crystal  symmetry  theory  remark  result
CsHBr2  I4/mcm  RPA@r2SCAN  -  E_form -1.2 eV per atom
Zr₂Co₃NiSi₄  P4̄m2, no. 115  r2SCAN meta-GGA  doubtful  E_form -0.8 eV per atom
AuPd₂In₂  I4mm, no. 107  DFT (PBEsol)  -  mean density of states in a window of roughly ±0.2 eV centred on E_F 0.393 states/eV per atom
ZrTi₅Sn₂O  Cm, no. 8  DFT (PBEsol)  -  E_form -0.9 eV per atom